Simulation summary

compound	case	theory	remark	result
TiCl4(ads) on Al3Ti(110) with Al termination	-	rev-vdW-DF2	-	shortest bond from adsorbate Ti to surface Ti 2.78 Å; shortest bond from adsorbate Ti to surface Al 2.99 Å; shortest bond from adsorbate Cl to surface Al 2.35 Å; Ti-Cl bond length within the adsorbate 2.43 Å
TiI2 adsorbed on an aluminum-terminated γ-TiAl(110) slab	-	rev-vdW-DF2	-	shortest bond from adsorbate Ti to surface Ti 2.62 Å; shortest bond from adsorbate Ti to surface Al 2.82 Å; shortest bond from adsorbate I to surface Al 2.88 Å; Ti-I bond length within the adsorbate 2.71 Å
TiCl4 on the bare (001) surface of TiSi2 in the C54 structure	coverage 0.64 per nm², reacted: split into TiCl3 (on Si and Ti) and Cl (on Ti), 1 Ti-Cl bond opened	r2SCAN+rVV10	the thin slab distorts; the surface is metastable, as it has a lower form	shortest bond from adsorbate Ti to surface Ti 3.05 Å; shortest bond from adsorbate Cl to surface Ti 2.27 Å; shortest bond from adsorbate Ti to surface Si 2.38 Å
TiF2 on the Si/Ti-terminated (0001) surface of Ti5Si3	-	rev-vdW-DF2	the program warned about an electronic state	shortest bond from adsorbate Ti to surface Ti 2.57 Å; shortest bond from adsorbate Ti to surface Si 2.57 Å; shortest bond from adsorbate F to surface Ti 2.04 Å; Ti-F bond length within the adsorbate 1.97 Å
TiCpNCl2 adsorbed on N/Ti-terminated TiN(100)	-	rev-vdW-DF2	-	shortest bond from adsorbate Ti to surface Ti 3.22 Å; shortest bond from adsorbate Cl to surface Ti 2.63 Å; shortest bond from adsorbate N to surface Ti 1.85 Å; longest Ti-C bond length within the adsorbate 2.46 Å; longest C-C bond length within the adsorbate 1.43 Å; Ti-Cl bond length within the adsorbate 2.39 Å